First-principles data

Within GGA-PBEsol, tetragonal TiPtAu2 (space group No. 123) is found to have a compression modulus of 194 GPa.